Calculations on TaZn2 (space group P63/mmc, no. 194) with HSE12 (remark: doubtful: the average over energy may be far from the value at the Fermi level itself, and can even change the other way) yield a near-Fermi-level density of states (DOS, window half-width ≈ 0.4 eV) of 0.339 states/eV per atom.
Calculations on a neutral Pt antisite on the Si site (site 2 of 3) in Ca2RuPt3Si4 (space group P-4m2, no. 115) (30-atom cell) with r²SCAN yield a near-Fermi-level density of states (DOS, window half-width ≈ 0.4 eV) of 0.374 states/eV per atom.
With GFN1-xTB (tight binding), we obtain for a neutral Si vacancy (site 3 of 4) in Ge2Si5C (space group Amm2, no. 38) (32-atom cell) a near-Fermi-level density of states (DOS, window half-width ≈ 0.4 eV) of 0.237 states/eV per atom.
Calculations on a neutral Sn vacancy (site 1 of 4) in ZrMn6GaSn5 (space group P-6m2, no. 187) (39-atom cell) with r2SCAN+rVV10 yield a near-Fermi-level density of states (DOS, window half-width ≈ 0.4 eV) of 0.622 states/eV per atom, a degree of spin polarisation around E_F of -36.22 % and a maximum site-projected spin moment of 3.826 Bohr magnetons.
Calculations on the neutral Ag self-interstitial in PdAuAg6 (space group P-6m2, no. 187) (24-atom cell) with GGA-PBEsol yield a near-Fermi-level density of states (DOS, window half-width ≈ 0.4 eV) of 0.276 states/eV per atom.
With MS0, we obtain for Au substituting for Rh (site 1 of 2) in NbRh (space group Pmma) (1 in 12) a near-Fermi-level density of states (DOS, window half-width ≈ 0.4 eV) of 0.815 states/eV per atom.
Calculations on Ba2Cu4Zn5 (space group C2/m, no. 12) with DFT-LDA yield a near-Fermi-level density of states (DOS, window half-width ≈ 0.4 eV) of 0.455 states/eV per atom.
With WC, we obtain for La substituting for Ba in Ba2Mg6In (space group C2/m) (1 in 8) a near-Fermi-level density of states (DOS, window half-width ≈ 0.4 eV) of 0.646 states/eV per atom.
Calculations on an In dopant on a Cu site (site 2 of 2) in enargite-type Cu3SbS4 (1 in 12) with GGA-PBEsol (remark: doubtful: the average over energy may be far from the value at the Fermi level itself, and can even change the other way) yield a near-Fermi-level density of states (DOS, window half-width ≈ 0.4 eV) of 0.373 states/eV per atom.
With GGA-PBEsol, we obtain for a Cd dopant on an In site (site 1 of 5) in Ca3In12Sn (space group P4/mmm, no. 123) (1 in 24) a near-Fermi-level density of states (DOS, window half-width ≈ 0.4 eV) of 0.472 states/eV per atom.
Calculations on La6Sc3PdIr11Sb9 (space group C222, no. 21) with optB88-vdW yield a near-Fermi-level density of states (DOS, window half-width ≈ 0.4 eV) of 0.651 states/eV per atom.
Calculations on Pd substituting for Pt (site 2 of 4) in Pt9Zn2Sn (space group P4/mmm) (1 in 18) with HSE yield a near-Fermi-level density of states (DOS, window half-width ≈ 0.4 eV) of 0.558 states/eV per atom.
With SG4, we obtain for Mg3Pt12Ge (space group P4/mmm, no. 123) a near-Fermi-level density of states (DOS, window half-width ≈ 0.4 eV) of 0.693 states/eV per atom.
With HSE, we obtain for Hf4GaC2Se (space group P-6m2, no. 187) a near-Fermi-level density of states (DOS, window half-width ≈ 0.4 eV) of 0.190 states/eV per atom.
Calculations on a neutral Ag-on-Au antisite in NiAuAgIn2 (space group P3m1) (30-atom cell) with HSE yield a near-Fermi-level density of states (DOS, window half-width ≈ 0.4 eV) of 0.377 states/eV per atom.
Calculations on a neutral Pd vacancy (next to 6 Ag and 6 Pd) in Pd5Ag4 (space group I4/mmm, no. 139) (27-atom cell) with r2SCAN+rVV10 yield a near-Fermi-level density of states (DOS, window half-width ≈ 0.4 eV) of 0.607 states/eV per atom.